| compound | space group | method | wavenumber of the highest-lying longitudinal polar phonon [1/cm] |
|---|---|---|---|
| orthorhombic KNiPO4 | Pna21, #33 | r²SCAN+U and HSE06 | 1143 |
| orthorhombic PbHfS3 | Pnma, #62 | r2SCAN meta-GGA | 334 |